HISS predicts that Mn substituting for Ge (site 2 of 2) in Ge3N4 (P31c) (1 in 12) (remark: doubtful) has a calculated largest gap near E$_F$ of 2.262 eV.
PBEsol gives neutral interstitial Ti (Ti$_\text{i}$) in ordered Hf$_{0.25}$Ti$_{0.75}$O$_2$ (Cm) (simulation box of 36 atoms) a calculated largest gap near E$_F$ of 2.226 eV and a calculated energy gap between occupied and unoccupied states of 0.049 eV.
evGW0@r2SCAN predicts that ordered Sn$_{0.2}$Si$_{0.8}$ (I$\bar{4}$m2) has a calculated largest gap near E$_F$ of 0.556 eV and a calculated energy gap between occupied and unoccupied states of 0.556 eV.
r2SCANh predicts that Zn on the Mg site (Zn$_\text{Mg}$) in MgSc$_2$SnO$_6$ (R3) (substituted fraction x = 1/4) has a calculated largest gap near E$_F$ of 5.212 eV and a calculated energy gap between occupied and unoccupied states of 5.212 eV.
r2SCAN+D3(BJ) predicts that Cl substituting for S (next to 3 Zr) in ZrSnS2Se2 (P3m1) (12.5% Cl) has a calculated largest gap near E$_F$ of 0.882 eV and a calculated energy gap between occupied and unoccupied states of 0.000 eV.
HSE12s predicts that BeP$_2$ (C2/c) has a calculated largest gap near E$_F$ of 1.533 eV and a calculated energy gap between occupied and unoccupied states of 1.533 eV.
HSE06 predicts that In on the Zn site (In$_\text{Zn}$) in ordered Hg$_{0.5}$Zn$_{0.5}$Se (I$\bar{4}$2d) (substituted fraction x = 1/8) has a calculated largest gap near E$_F$ of 0.755 eV and a calculated energy gap between occupied and unoccupied states of 0.000 eV.
HSE06 predicts that Sn on the Ge site (Sn$_\text{Ge}$) in NaGeSbO$_5$ (C2/c) (substituted fraction x = 1/6) has a calculated largest gap near E$_F$ of 3.939 eV and a calculated energy gap between occupied and unoccupied states of 3.939 eV.